Task: estimate the DFT (r2SCAN) result for Zr$_{4}$CuGa (space group P4/mcc).
Answer: number of electrons in occupied 4d states per Zr atom 3.1, normalized first moment of the occupied Zr 4d projected density of states about E$_{F}$ -1.25 eV, number of electrons in occupied 3d states per Cu atom 9.6, normalized first moment of the occupied Cu 3d projected density of states about E$_{F}$ -3.55 eV, number of electrons in occupied 4s states per Ga atom 1.1 and normalized first moment of the occupied Ga 4s projected density of states about E$_{F}$ -6.47 eV